First-principles data

1. RbCoIrCl6 (C2): r²SCAN+U+rVV10 Co atomic magnetic moment μ(Co) 2.67 μB